Simulation summary

DFT (r2SCAN) predicts that monoclinic La3Mg2O9Ru [P2_1/c] has a minimum Ru–O interatomic distance of 1.95 Å, a minimum Mg–O interatomic distance of 1.99 Å and a minimum La–O interatomic distance of 2.32 Å.

r2SCAN+rVV10 predicts that rhombohedral CeRbSTe [R3m] has a minimum Ce–S interatomic distance of 2.91 Å, a minimum Ce–Te interatomic distance of 3.19 Å and a minimum Rb–S interatomic distance of 3.43 Å.

r2SCAN+U predicts that trigonal FeKO6Te [P312] has a minimum Fe–O interatomic distance of 1.87 Å, a minimum Te–O interatomic distance of 1.93 Å and a minimum K–O interatomic distance of 2.74 Å.

DFT (r2SCAN) predicts that tetragonal AuPd5Sr8 [I-4] has a minimum Sr–Pd interatomic distance of 3.05 Å and a minimum Sr–Au interatomic distance of 3.13 Å.

r2SCAN+rVV10 gives rhombohedral Al2Cl8GaRb [R-3] a minimum Al–Cl interatomic distance of 2.14 Å, a minimum Ga–Cl interatomic distance of 3.02 Å and a minimum Rb–Cl interatomic distance of 3.48 Å.

DFT (r2SCAN) gives orthorhombic F5Li2Pd [Cmcm] a minimum Li–F interatomic distance of 1.89 Å and a minimum Pd–F interatomic distance of 1.95 Å.

DFT (r2SCAN) predicts that orthorhombic BiP2Sc4 [Cmcm] has a minimum Sc–P interatomic distance of 2.56 Å and a minimum Sc–Bi interatomic distance of 2.97 Å.

r2SCAN+rVV10 predicts that monoclinic Se6TiV2 [C2/m] has a minimum V–Se interatomic distance of 2.45 Å and a minimum Ti–Se interatomic distance of 2.52 Å.